## 4H-SiC, v(Si)-As(Si) complex, 4H, Q = -3, Si–C bonds of 1.88–1.89 Å (4 bonds) at one Si site and 1.89–1.90 Å (4 bonds) at the other
DFT (r2SCAN) results
remark: such values missed their lab check
initial-state C 1s binding-energy shift from the perfect crystal (one atom 1.2 Å from the defect's centre): -1.85 eV
initial-state C 1s binding-energy shift from the perfect crystal (one atom 2.2 Å from the defect's centre): -0.63 eV
initial-state C 1s binding-energy shift from the perfect crystal (mean over 2 atoms 2.6 Å from the defect's centre): -2.88 eV
initial-state Si 2p binding-energy shift from the perfect crystal (mean over 2 atoms 2.6 Å from the defect's centre): -1.33 eV
initial-state Si 2p binding-energy shift from the perfect crystal (mean over 2 atoms 2.7 Å from the defect's centre): -1.55 eV
initial-state C 1s binding-energy shift from the perfect crystal (mean over 2 atoms 3.1 Å from the defect's centre): -0.25 eV